Task: estimate the r2SCAN+rVV10 result for KRaBaPt (P3m1) (remark: metallic, and in good metals electrons carry most of the heat).
Answer: Debye average elastic wave velocity (vm) 1.01 km/s, max. P-wave velocity VP over all directions 2.35 km/s, min. single-crystal sound speed (all directions) 0.62 km/s, acoustic impedance Z (polycrystal) 8.7 MRayl and Cahill minimum thermal conductivity κ_min at 300 K 0.15 W/m·K